At the r2SCAN+rVV10 level, the reaction Ru(tmm)(CO)3 → Ru(tmm)(CO)2* + CO (Ru(tmm)(CO)3 = tricarbonyl(trimethylenemethane)ruthenium) at a full inhibitor layer of HCOOH (bound by HCOOH + OH* → CHO2* + H2O; 1.4 per nm²) on methylated amorphous SiO₂ with 2.8 Si-CH₃/nm² and 1.4 OH/nm² (model of SiOCH) (in-plane cell area 1.45 nm²) (remark: not checked against measurements; one patch of a glass that a learned potential made; the slab may have a lower form) shows a reaction energy (from the separated reactants to the adsorbed products) of 0.95 eV and a reaction energy (from the separated reactants to the separated products) of 1.17 eV.
According to PBEsol, a 3-atom Co cluster on Rh(111) (lowest flat-lying form) has a shortest Co-Co distance within the cluster of 2.31 Å, a shortest distance to a surface Rh atom of 2.40 Å, a net Bader charge on the cluster of 0.66 e, a net Hirshfeld spin moment on the cluster of 6.3 μB and an adhesion energy against the free cluster frozen in this shape (positive if bound) of 9.00 eV.
At the B2GP-PLYP-D3(BJ)//ωB97X-D3(BJ) level, gaseous BCl2(StBu) (name: (tert-butanethiolato)dichloroborane) (remark: not checked against measurements) shows a vertical ionization energy of 9.56 eV, an adiabatic ionization energy of 9.08 eV, an adiabatic electron affinity of 0.22 eV and an anion vertical detachment energy of 1.31 eV.
At the r2SCAN level, TaRhGe (Pnma) (structure optimized with r2SCAN, axes chosen so that c > a > b) shows a ballistic conductance per area (across the (001) plane) of 0.109 ×10¹⁵ S/m², a ballistic conductance per area (across the (100) plane) of 0.118 ×10¹⁵ S/m², a ballistic conductance per area (across the (010) plane) of 0.130 ×10¹⁵ S/m², a ballistic conductance per area (across the (110) plane) of 0.126 ×10¹⁵ S/m², a ballistic conductance per area (across the (101) plane) of 0.110 ×10¹⁵ S/m² and a ballistic conductance per area (across the (011) plane) of 0.125 ×10¹⁵ S/m².
According to ωB97M-V//ωB97X-D3(BJ), gaseous GaCl2(NEtMe) (name: dichloro(ethylmethylamido)gallium) has a N 2p share of the orbital emptied by vertical ionization of 69 %, a H 1s share of the orbital emptied by vertical ionization of 13 %, a C 2p share of the orbital emptied by vertical ionization of 8 %, a Ga 4p share of the orbital emptied by vertical ionization of 4 % and a root-mean-square radius of the orbital emptied by vertical ionization of 1.6 Å.
At the r2SCAN + T-matrix and Boltzmann transport level, C on In's site in zinc-blende InAs (F-43m) (charge +1, no free-carrier scattering, 1e20 defects/cm³) (remark: this method missed its lab check on dopants that give free carriers; the host's gap nearly or wholly closes in this functional) shows a lattice thermal conductivity at 300 K (with only the defect's mass change) of 18.8 W/(m K).
At the r2SCAN-D4/SMD//B3LYP-D4 with no outer waters level, the aqueous conversion of [Co(C3H6NO2)(H2O)4]⁺ (octahedral, quartet, ligand bound by 1 amine N and 1 carboxyl O) to [Co(C3H6NO2)(H2O)5]⁺ (octahedral, quartet, ligand bound by 1 amine N) (balanced by liquid water; ligand, in any protonation state: L-alaninate) (remark: not checked against measurements) shows a standard Gibbs energy change at 25 °C of 35.4 kJ/mol.
At the r2SCAN level, an O atom (bonded to 2 In, 1 Ga and 1 Zn; to 1 In, 1 Ga and 1 Zn without the defect; 3.74 Å from the defect) at interstitial H (charge +1; as a hydroxyl; nearest metals In at 2.3 Å, Ga at 2.6 Å, In at 2.6 Å, In at 2.7 Å and Ga at 2.9 Å) in amorphous In-Ga-Zn oxide (In:Ga:Zn = 2:2:1) (remark: not checked against measurements; a learned potential made the glass; without the cell's charged background, about 0.2 eV higher per unit of positive charge; with the core hole its sign may differ) shows an initial-state O 1s binding-energy shift (relative to its element's mean in the defect-free film) of 0.60 eV and an initial-state O 1s binding-energy shift (relative to the same atom without the defect) of 0.65 eV.
At the r2SCAN on r2SCAN+rVV10 geometries level, a Cl atom (bonded to 3 Ru of the surface; one of 2 alike) of reacted Si2Cl6 (split into Cl4Si2 (on O and Ru) and 2 × Cl (on Ru)) on Ru(0001) with a quarter monolayer of atomic oxygen adsorbed at hcp hollows in a (2×2) arrangement (at a coverage of 0.99/nm²) (remark: other products may be lower) shows a Bader charge of Cl (ground state) of -0.42 e, a Bader charge of Cl (with the core hole, counting its charge) of 0.01 e, an adsorbate's gain of Bader electrons with the core hole (which overstates the charge transfer) of 0.65 and a range of the initial-state Cl 2p3/2 shifts over the like atoms (highest less lowest) of 0.08 eV.
According to optB88-vdW//rev-vdW-DF2, the surface reaction OCH(O)NCHO_ads → OCHNCHO_ads + O_ads on single-crystal Cu(111) (remark: the same calculation in rev-vdW-DF2 missed its lab check) has an activation barrier from the adsorbed reactant of 0.28 eV.
At the ωB97X-D3(BJ) level, gaseous AlH2(OH2)⁻ (singlet, in loosely held pieces, anion of: aquadihydridoaluminium) shows a zero-point energy of 0.920 eV, a lowest harmonic wavenumber of 104 cm-1 and a highest harmonic wavenumber of 3736 cm-1.
At the rev-vdW-DF2 level, Co/Si-terminated CoSi(100) with adsorbed SiCl₂CH₃ shows a shortest bond from adsorbate Si to surface Co of 2.23 Å, a shortest bond from adsorbate Cl to surface Co of 2.41 Å, a C-H bond length within the adsorbate of 1.10 Å, a C-Si bond length within the adsorbate of 1.88 Å and a longest Si-Cl bond length within the adsorbate of 2.27 Å.
According to r2SCAN, the F_C defect in 4H-carborundum (P6₃mc) (4H polytype, hexagonal (h) C site, neutral, 1 unpaired electron, F relaxed off the site) (remark: rough, as a distortion around the defect is nearly unstable) has an on-site force constant of F (softest direction) of 2.3 eV/Å², an on-site force constant of F (intermediate direction) of 6.5 eV/Å² and an on-site force constant of F (stiffest direction) of 19.7 eV/Å².
At the ωB97M-V//ωB97X-D3(BJ) level, the gas-phase dissociation Ga(acac)⁻ → Ga⁻ + acac (acac: acetylacetonato) (remark: not checked against measurements; an atom's spin-orbit lowering may be too small) shows a dissociation energy at 0 K of 4.29 eV.
According to one-shot HSE06 on r2SCAN+rVV10 orbitals and geometries, a free-standing HfO₂ slab (parent phase: monoclinic P21/c, orientation: (100), cation layers: 3) (without adsorbed species) (remark: not checked against measurements; it may have no barrier to the lower form; only metastable; the k-mesh can miss a band edge) has an electron affinity (from the bulk band edge, face with the higher vacuum level) of 3.07 eV and an electron affinity (from the bulk band edge, face with the lower vacuum level) of 1.93 eV.
According to r2SCAN, an In atom (neighbours O at 2.06, 2.08, 2.16, 2.16 and 2.23 Å; nearest metal In at 3.21 Å; 4.41 Å from the defect) at an O vacancy (charge +1; the missing O was bonded to 1 In and 2 Zn; nearest metals Zn at 2.0 Å, In at 2.2 Å, Zn at 2.9 Å, Ga at 3.1 Å and Ga at 3.3 Å) in low-density amorphous InGaZnO₄ (5.24 g/cm³) (remark: not checked against measurements; a learned potential made the glass; it may ionize in a larger cell; this method's Ga and In couplings were 30 to 70% too small in two measured radicals; the isotropic part lacks core polarization; this form is never the stable one in HSE06) has an isotropic ¹¹⁵In hyperfine coupling of 250 MHz, a principal ¹¹⁵In hyperfine value (smallest in size) of 248 MHz, a principal ¹¹⁵In hyperfine value (middle in size) of 249 MHz and a principal ¹¹⁵In hyperfine value (largest in size) of 251 MHz.
At the ωB97M-V/SMD//B3LYP-D4 level, the second transition state in the aqueous cleavage of the Si-O bond of Si(OSiH3)2(CH3)-OSiH3 (a cluster model of a low-k organosilicate) by H2O2 (keeping its O-O bond) (3 further explicit waters, etchant at 1 mol/L, associative path; at this point: Si-O breaks and 2 H transfers) shows a Si-O Wiberg bond order (bond to the leaving group) of 0.47, an intrinsic atomic orbital charge on the central Si of 1.73 e and an intrinsic atomic orbital charge on the leaving O of -0.99 e.
According to r2SCAN+rVV10, scandium-doped bulk AlN in the graphite-like hexagonal phase (sheets held planar, 16.7% doping on a cation basis, dopants filling neighboring sheets one by one) (relaxed lattice, Al₄₀Sc₈N₄₈ simulation cell) has a volume per cation site of 20.64 Å³ and a c/a ratio of 1.239.
According to PBE0-D3(BJ)//ωB97X-D3(BJ), the gas-phase ion-pair formation e⁻ + SnEt2Cl2 → SnEtCl2⁻ + C2H5⁺ + e⁻ (remark: not checked against measurements) has a thermochemical threshold energy at 0 K of 7.79 eV.
According to scalar-relativistic r2SCAN, a two-atom system of uncharged V and Pd in free space (most stable electronic state found within the spin-unrestricted approach) has an expectation value of S² (1.2 Å apart) of 3.76, an expectation value of S² (1.3 Å apart) of 3.76, an expectation value of S² (1.4 Å apart) of 3.76, an expectation value of S² (1.5 Å apart) of 3.77, an expectation value of S² (1.6 Å apart) of 3.78 and an expectation value of S² (1.8 Å apart) of 3.90.
According to rev-vdW-DF2//r2SCAN+rVV10, the reaction Al(acnac)* + Hacnac(g) → Al(acnac)2* + H* (on O) (acnac = 4-iminopent-2-en-2-olate) at a top Al atom (originally bonded to 3 O) on clean (0001)-oriented α-Al₂O₃ slab (1.37 nm² slab cell) (remark: not checked against measurements; a state may be metastable; crowded by its periodic images) has a reaction energy of the ligand's uptake of -2.34 eV.
At the r2SCAN level, an In atom (bonded to 5 O; 2.83 Å from the defect) at interstitial H (charge -1; as H on metal; nearest metals Zn at 1.7 Å, Zn at 1.8 Å, In at 2.8 Å, Zn at 2.9 Å and Zn at 3.1 Å) in amorphous In-Zn oxide (In:Zn = 1:1) (remark: such values missed their lab check, which had only other elements; a learned potential made the glass; usually not the lowest form at this charge; the sign means little, as η is near 1) shows a quadrupole coupling C_Q of ¹¹⁵In of -170 MHz and a field-gradient asymmetry η of 0.98.
According to r2SCAN, the O-site F dopant in amorphous InGaZnO (In/Ga/Zn = 2/1/3) (O site originally coordinated by two Zn at 1.88 and 1.92 Å and one In at 2.04 Å) (remark: a learned potential made the glass; not checked against measurements; one site in one model) has a reaction energy of filling the O vacancy (negative if favourable) (from ½F2, charge 0 when empty and +1 when filled, Fermi level at the conduction band minimum) of -4.47 eV and a reaction energy of filling the O vacancy (negative if favourable) (from ½F2, charge +2 when empty and +1 when filled, Fermi level at the conduction band minimum) of -4.47 eV.
At the RPBE//rev-vdW-DF2 level, the reaction cyclo[CH2CH2CH2CHCHCH]* → chd* + H* on Si-terminated Mo5Si3(110) (chd: 1,3-cyclohexadiene) (remark: not checked against measurements) shows a reaction energy (each species adsorbed separately) of -0.20 eV.
At the rev-vdW-DF2 level, the band of the N-C stretch of CH2 bonded to C and N (mixed with the rock of CH3 bonded to N; rock of CH3 bonded to C; the 2nd highest in wavenumber of 3 such; 2 modes per cell) at the reacting site after the step Hf(NEtMe)4 → Hf(NEtMe)3* + NEtMe* on clean β-Si₃N₄(0001) surface (1.5 nm² per periodic cell) (remark: the product may have lower forms) shows a mean length of the stretching bonds of 1.475 Å.
At the HSE06 on r2SCAN geometries level, a Ga atom (bonded to 4 O at 1.81 to 1.92 Å) (the lower in coupling of 2 such) in non-crystalline In–Ga–Zn oxide with [In]:[Ga]:[Zn] = 1:3:2 (defect-free quenched configuration #5) (remark: such values missed their lab check; a learned potential made the glass) shows a quadrupole coupling C_Q of ⁷¹Ga of 19.0 MHz.
At the optB88-vdW//rev-vdW-DF2 level, CH₂CH* → CH₂* + CH* on Si-terminated tetragonal MoSi₂(112) (remark: the same calculation in rev-vdW-DF2 missed its lab check; the surface itself rearranges) shows an activation barrier from the adsorbed reactant of 0.77 eV.
According to r2SCAN, an O atom (bonded to 3 In and 1 Zn; 3.27 Å from the defect) at an O vacancy holding one H (charge +1; as H on metal; the missing O was bonded to 2 In and 1 Ga; nearest metals In at 2.1 Å, In at 2.1 Å, Ga at 2.8 Å, Zn at 3.7 Å and Ga at 3.9 Å) in non-crystalline In–Ga–Zn oxide with [In]:[Ga]:[Zn] = 2:1:1 (remark: not checked against measurements; a learned potential made the glass; includes a lasting rearrangement of the glass; without the cell's charged background, about 0.2 eV higher per unit of positive charge; with the core hole its sign may differ) has an initial-state O 1s binding-energy shift (relative to its element's mean in the defect-free film) of 0.23 eV and an initial-state O 1s binding-energy shift (relative to the same atom without the defect) of -0.02 eV.
According to r2SCAN ΔSCF on r2SCAN+rVV10 geometries, a surface O atom (bonded to 3 Mo, and to Sn of the adsorbate; 0.1 Å above the adsorbate-free surface's top heavy atom; one of 2 alike) beside intact adsorbed Sn(NMe2)4 on O(2×1)/Mo(110) with threefold-hollow adsorption at θ_O = 0.5 (at a coverage of 0.89/nm²) (remark: its lab check passed, but had no case like this) has a core-level O 1s binding energy (from the Fermi level, calibrated to one measured line) of 530.51 eV.
At the rev-vdW-DF2 on r2SCAN+rVV10 geometries level, the reaction P=O + H2O → P(OH)-OH of one molecule with one P=O bond in BPSG oxide with atomic ratios B/Si = 3/14 and P/Si = 2/14 (simulation cell Si₂₈B₆P₄O₇₅) (3 typical bonds, averaged) (remark: barely checked against measurements; the glass is a bond-switching model; probably about 0.2 eV too low, to judge by coupled cluster on molecules; at some sites it includes the molecule's move from another atom, where it may react more easily) shows an activation barrier (from the molecule's lowest state beside the bond) of 1.43 eV.
At the HSE06 + Boltzmann transport with a constant mean free path level, Lu₇Te (Cmcm) (r2SCAN-relaxed structure, a < b < c) (remark: the same calculation in r2SCAN missed its lab check; a lower, magnetic state may exist; so anisotropic that a polycrystal's value can lie far from the mean) shows an ordinary weak-field Hall coefficient at 295 K (negative if electron-like) (field along a) of -2.37 ×10⁻¹⁰ m³/C, an ordinary weak-field Hall coefficient at 295 K (negative if electron-like) (field along b) of -1.63 ×10⁻¹⁰ m³/C, an ordinary weak-field Hall coefficient at 295 K (negative if electron-like) (field along c) of -4.92 ×10⁻¹⁰ m³/C and an ordinary weak-field Hall coefficient at 295 K (negative if electron-like) (averaged over directions) of -2.97 ×10⁻¹⁰ m³/C.
At the r2SCAN on r2SCAN+rVV10 geometries level, a free-standing β-Ga₂O₃ (001) slab (C2/m phase) with 6 cation layers (bare slab, lateral cell dimensions optimized, areas based on the original cut, indices in the 12.2 × 3.0 × 5.8 Å basis) (remark: not checked against measurements) shows a surface energy (mean of both faces) of 1.6 J/m2, an energy relative to the bulk β (C2/m) phase of 310.4 meV per cation and a magnitude of the difference between its faces' vacuum levels of 0.00 eV.